Calculated properties

| Crystal | System | Functional | Remark | Standard free energy change ΔG° at 25 °C [kJ/mol] |
|---|---|---|---|---|
| aqueous conversion of [Hf(C6H6O7)(H2O)5]²⁺ (dodecahedral, singlet, ligand bound by 1 alcohol OH and 2 carboxyl O, protonated at carboxyl O and coordinated alcohol O) to [Hf(C6H6O7)(H2O)6]²⁺ (dodecahedral, singlet, ligand bound by 1 alcohol O and 1 carboxyl O, protonated at carboxyl O ×2) | balanced by liquid water; ligand, in any protonation state: citrate | r²SCAN-D4/SMD//B3LYP-D4 with no outer waters | not checked against measurements | 25.5 |
| aqueous conversion of [ScCl(H2O)7]²⁺ (square antiprismatic, singlet) to [ScCl(H2O)5]²⁺ (octahedral, singlet) | mass-balanced with liquid-phase water | r²SCAN-D4/SMD//B3LYP-D4 with no outer waters | not checked against measurements | -15.1 |
| the aqueous conversion of [Ti(C6H4NO2)(OH)3(H2O)] (distorted octahedral, singlet, ligand bound by 1 carboxyl O and 1 ring N) to [Ti(C6H4NO2)(OH)3] (trigonal bipyramidal, singlet, ligand bound by 1 carboxyl O and 1 ring N) | balanced by liquid water; ligand, in any protonation state: picolinate | ωB97M-V/SMD//B3LYP-D4 with no outer waters | not checked against measurements | 6.7 |
| aqueous conversion of [TeCl2(OH)2(H2O)] (distorted square pyramidal, singlet) to [TeCl2(OH)2] (seesaw, singlet) | mass-balanced with liquid-phase water | PBE0-D3(BJ)/SMD//B3LYP-D4 with no outer waters | not checked against measurements | -4.7 |
| aqueous conversion of [Ge(C6H4O2)2(H2O)2] (octahedral, singlet, ligand bound by 4 phenolic O) to [Ge(C6H4O2)(C6H5O2)(OH)(H2O)] (trigonal bipyramidal, singlet, ligand bound by 3 phenolic O, protonated at phenolic O) | balanced by liquid water; ligand, in any protonation state: catecholate | ωB97M-V/SMD//B3LYP-D4 with no outer waters | not checked against measurements | 11.7 |
| aqueous conversion of [Ag(C2H3N3)(H2O)2]⁺ (T-shaped, singlet, ligand bound by 1 ring N, protonated at ring N) to [Ag(C2H3N3)(H2O)]⁺ (linear, singlet, ligand bound by 1 ring N, protonated at ring N) | balanced by liquid water; ligand, in any protonation state: 1,2,4-triazole | ωB97M-V/SMD//B3LYP-D4 with 12 explicit outer waters and a learned potential's vibrations | not checked against measurements; unsure by about 10 kJ/mol | 8.0 |
| aqueous conversion of [TaO(C2H4NO2)(OH)3]⁻ (distorted octahedral, singlet, ligand bound by 1 amine N and 1 carboxyl O) to [Ta(C2H4NO2)(OH)5]⁻ (pentagonal bipyramidal, singlet, ligand bound by 1 amine N and 1 carboxyl O) | balanced by liquid water; ligand, in any protonation state: glycinate | r²SCAN-D4/SMD//B3LYP-D4 with no outer waters | not checked against measurements | 14.8 |
| aqueous conversion of [Mn(HO2)2(H2O2)(OH)(H2O)2] (octahedral, quintet, ligand bound by 2 O and 1 OH, protonated at O ×3 and coordinated O) to [Mn(HO2)3(H2O)3] (octahedral, quintet, ligand bound by 3 O, protonated at O ×3) | balanced by liquid water; ligand, in any protonation state: peroxide | PBE0-D3(BJ)/SMD//B3LYP-D4 with no outer waters | not checked against measurements | -3.8 |
| the aqueous conversion of [Sb(C4H4O6)(OH)(H2O)] (seesaw, singlet, ligand bound by 1 alcohol O and 1 carboxyl O, protonated at alcohol O and carboxyl O) to [Sb(C4H3O6)(H2O)] (seesaw, singlet, ligand bound by 2 alcohol O and 1 carboxyl O, protonated at carboxyl O) | balanced by liquid water; ligand, in any protonation state: L-tartrate | PBE0-D3(BJ)/SMD//B3LYP-D4 with no outer waters | not checked against measurements | 8.7 |
| aqueous conversion of [Co(NH3)(OH)(H2O)4]⁺ (octahedral, quartet) to [Co(NH3)(OH)(H2O)3]⁺ (trigonal bipyramidal, quartet) | mass-balanced with liquid-phase water | LC-ωPBE-D3(BJ)/SMD//B3LYP-D4 with no outer waters | not checked against measurements; a structure keeps a stray imaginary mode | -4.2 |
| the aqueous conversion of [NbO(C2H4NO2)(OH)2(H2O)] (distorted octahedral, singlet, ligand bound by 1 amine N and 1 carboxyl O) to [NbO(C2H5NO2)(OH)3(H2O)] (octahedral, singlet, ligand bound by 1 carboxyl O, protonated at amine N) | balanced by liquid water; ligand, in any protonation state: glycinate | ωB97M-V/SMD//B3LYP-D4 with no outer waters | not checked against measurements | 24.4 |
| the aqueous conversion of [Hg(NH3)2(H2O)3]²⁺ (trigonal bipyramidal, singlet) to [Hg(NH3)2(H2O)2]²⁺ (seesaw, singlet) | balanced by liquid water | PBE0-D3(BJ)/SMD//B3LYP-D4 with no outer waters | not checked against measurements | -7.8 |